Computed values

trigonal Zr2HfSiC4 (space group P3m1) ((11-20) biaxial strain, ε = -0.75%) was studied in LDA, where its volume equals 14 Å³/atom.
Within PBEsol+D3(BJ), tetragonal In2Cu5Au (space group I4/mmm) is found to have a volume of 14 Å³/atom.